DFT results

Crystal & Case & Method & Remark & log10 of an upper bound on the high-pressure rate constant in s⁻¹ at 200 °C & log10 of an upper bound on the high-pressure rate constant in s⁻¹ at 300 °C & log10 of an upper bound on the high-pressure rate constant in s⁻¹ at 400 °C \\
\hline
gas-phase reaction NiI → Ni + I & - & a collision-limit estimate on ωB97M-V//PBE0-D3(BJ) & not checked against measurements; spin-orbit coupling is treated only roughly; a ground state's spin is unsure & -14.4 & -9.3 & -5.8 \\
gas-phase reaction SnH3(CF3) → SnH3 + CF3 & - & a collision-limit estimate on r²SCAN-D4//PBE0-D3(BJ) & not checked against measurements & -9.5 & -4.7 & -1.3 \\
the gas-phase reaction Ti(NMe2)4 → Ti(NMe2)3 + NMe2 & - & a collision-limit estimate on PBE0-D3(BJ) & not checked against measurements & -15.1 & -9.0 & -4.7 \\
gas-phase reaction TiCl3(NSi2H6) → TiCl3 + NSi2H6 & NSi2H6: disilylamido & a collision-limit estimate on ωB97M-V//PBE0-D3(BJ) & not checked against measurements; unsure, as CCSD(T) disagrees & -18.3 & -11.7 & -7.1 \\
the gas-phase reaction Co(guan)2 → Co(guan) + guan & guan: N,N'-diisopropyl-2-dimethylamidoguanidinato & a collision-limit estimate on PBE0-D3(BJ) & not checked against measurements; a ground state's spin is unsure & -23.5 & -15.6 & -10.0 \\
gas-phase reaction Ni(PF3)3 → Ni(PF3)2 + PF3 & - & a collision-limit estimate on ωB97M-V//PBE0-D3(BJ) & not checked against measurements & 2.2 & 4.9 & 6.8 \\
the gas-phase reaction GeMe3(O2CH) → GeMe3 + O2CH & - & a collision-limit estimate on PBE0-D3(BJ) & not checked against measurements & -27.1 & -19.0 & -13.4 \\
gas-phase reaction NbI2 → NbI + I & - & a collision-limit estimate on ωB97M-V//PBE0-D3(BJ) & not checked against measurements; unsure, as CCSD(T) disagrees & -20.3 & -14.0 & -9.6 \\
the gas-phase reaction Pb(NEt2)2 → Pb(NEt2) + NEt2 & - & a collision-limit estimate on PBE0-D3(BJ) & not checked against measurements & 1.2 & 4.5 & 6.8 \\
gas-phase reaction BCl2(OMe) → BCl2 + OMe & - & a collision-limit estimate on ωB97M(2)//PBE0-D3(BJ) & not checked against measurements & -44.1 & -33.2 & -25.4 \\
gas-phase reaction SiEt → Si + Et & - & a collision-limit estimate on ωB97M-V//PBE0-D3(BJ) & not checked against measurements & -13.8 & -8.5 & -4.7 \\
gas-phase reaction TeMe(OiPr) → TeMe + OiPr & - & a collision-limit estimate on PBE0-D3(BJ) & not checked against measurements; spin-orbit coupling is treated only roughly & -4.2 & -0.2 & 2.6 \\
gas-phase reaction WF(OH)5 → WF(OH)4 + OH & - & a collision-limit estimate on r²SCAN-D4//PBE0-D3(BJ) & not checked against measurements & -21.7 & -14.9 & -10.1 \\
the gas-phase reaction [BaEt2]2 → 2 BaEt2 & - & a collision-limit estimate on ωB97M-V//PBE0-D3(BJ) & not checked against measurements & -3.7 & 0.4 & 3.2 \\
gas-phase reaction SnMe3(OAc) → SnMe3 + OAc & - & a collision-limit estimate on PBE0-D3(BJ) & not checked against measurements & -22.8 & -15.4 & -10.2 \\
gas-phase reaction GeCl2(SMe2) → GeCl2 + Me2S & - & a collision-limit estimate on ωB97M-V//PBE0-D3(BJ) & not checked against measurements & 9.6 & 11.0 & 12.0 \\
gas-phase reaction InCl(OH)2 → InCl(OH) + OH & - & a collision-limit estimate on ωB97M-V//PBE0-D3(BJ) & not checked against measurements & -19.8 & -13.1 & -8.5 \\
gas-phase reaction Co(CO)2(NO)(PEt3) → Co(CO)2(NO) + PEt3 & - & a collision-limit estimate on r²SCAN-D4//PBE0-D3(BJ) & not checked against measurements; the functionals disagree widely; the program warned about an electronic state & -4.5 & -0.2 & 2.8 \\
gas-phase reaction V(NtBu)(OH)3 → V(NtBu)(OH)2 + OH & - & a collision-limit estimate on ωB97M-V//PBE0-D3(BJ) & not checked against measurements; unsure, as CCSD(T) disagrees & -21.8 & -14.6 & -9.6 \\
gas-phase reaction Si(NH2)(OMe)3 → Si(NH2)(OMe)2 + OMe & - & a collision-limit estimate on PBE0-D3(BJ) & not checked against measurements & -33.9 & -24.6 & -18.1 \\
gas-phase reaction NbF4(OMe) → NbF4 + OMe & - & a collision-limit estimate on PBE0-D3(BJ) & not checked against measurements & -20.8 & -13.8 & -8.9 \\
the gas-phase reaction AsH2(OH) → AsH2 + OH & - & a collision-limit estimate on r²SCAN-D4//PBE0-D3(BJ) & not checked against measurements & -16.5 & -10.5 & -6.4 \\
the gas-phase reaction TiCp2Cl2 → TiCpCl2 + Cp & - & a collision-limit estimate on r²SCAN-D4//PBE0-D3(BJ) & not checked against measurements & -4.1 & 0.3 & 3.4 \\
gas-phase reaction BF3(py) → BF3 + pyridine & py: pyridine & a collision-limit estimate on PBE0-D3(BJ) & not checked against measurements & 6.4 & 8.3 & 9.7 \\